{"formula": "MgZn3O4", "sg": "P3m1", "case": "La substituting for Mg, 1 in 4", "xc": "r²SCAN", "remark": "doubtful", "energy of substitution [eV]": 0.6}
{"formula": "InGa3Se4", "sg": "P3m1", "case": "Fe substituting for Ga (site 2 of 3), 1 in 12", "xc": "PBE+D3(BJ)", "remark": "doubtful: the moment doesn't fit the electron count, so bands are partly filled on this k-mesh", "net magnetic moment of the simulation cell (spin only) [μ_B]": 3.111, "maximum site-projected spin moment [μ_B]": 2.767}
{"formula": "Mo1 S4 W1", "sg": "R3m", "case": "S-site Cl (site 3 of 4), 1 in 16", "xc": "PBE+D3(BJ)", "a-axis lattice constant [Å]": 3.158, "c lattice constant [Å]": 36.15, "mean dopant–neighbour distance over the 3 closest atoms [Å]": 2.523, "relative change in mean atomic volume [%]": 0.449}
{"formula": "cubic SrCl2", "case": "Sr-site Lu, 1 in 16", "xc": "r²SCAN", "remark": "doubtful", "net magnetic moment of the simulation cell (spin only) [μ_B]": 0.999}
{"formula": "Bi4Sb4Se5STe6", "sg": "Pm", "xc": "LDA", "remark": "doubtful: it includes the strain energy of another functional's geometry", "excess enthalpy over a mechanical mixture of R3m Bi2Sb2S3Te3 and R3m Bi2Sb2Se3Te3 [meV/atom]": 4.059}
{"formula": "Ge1 O4 Sn1", "sg": "P21/c", "case": "(001) face, 10.3 Å film", "xc": "r²SCAN", "calculated band gap Eg [eV]": 1.7}
{"formula": "Heusler Ni2MnIn", "case": "(110) face, 4.3 Å film", "xc": "PBEsol", "work function [eV]": 4.3}
{"formula": "willemite-II Si3N4", "sg": "I-43d", "case": "neutral Li interstitial defect, 28-atom cell", "xc": "r²SCAN", "calculated largest gap near EF [eV]": 3.039, "calculated energy separation between the highest filled and lowest empty states [eV]": 0.000, "lab value": "undoped Si3N4 (amorphous): band gap 5.0 eV (approximate value)"}
{"formula": "Fe4 Ni3 Pd1 Pt4", "sg": "P1", "xc": "r²SCAN", "density of states within about 0.4 eV of the Fermi energy [states/eV per atom]": 0.742, "spin polarisation near the Fermi level [%]": -59.67, "maximum site-projected spin moment [μ_B]": 3.290}
{"formula": "S1 Se1 Sn1", "sg": "Imma", "case": "(110) face, 10.6 Å film", "xc": "r²SCAN", "IP [eV]": 6.0}
{"formula": "Al1 N4 Sc2 Y1", "sg": "R3m", "xc": "PET-MAD-S 1.6 (machine-learned potential)", "elastic stiffness coefficient c44 [GPa]": 137.6}
{"formula": "As1 Ga2 Sb1", "sg": "P3m1", "case": "(11-20) face, 4.2 Å film", "xc": "PET-OMAD-S (machine-learned potential)", "specific surface energy [J m⁻²]": 0.4}